Calculated properties

An O atom (neighbours Zn at 1.97 Å (which has 5 O), In at 2.06 Å (5 O), In at 2.06 Å (5 O)) in low-density a-InGaZnO4 (ρ = 5.24 g/cm³) (defect-free quenched configuration #2, spectral broadening 1 eV, measured ZnO peak used as the energy calibration standard) was studied in r²SCAN with half a core hole (remark: not checked against measurements; a learned potential made the glass), where its X-ray absorption cross-section σ at O K-edge peak 1 of 5 equals 0.81 Mb, its O K-edge XAS intensity at the top of peak 2 of 5 (as a cross section) equals 0.89 Mb, its O K-edge absorption cross section at the 3rd of 5 peaks equals 0.84 Mb, its σ_peak (O K-edge, peak 4 of 5) equals 0.44 Mb and its σ_peak (O K-edge, peak 5 of 5) equals 0.45 Mb.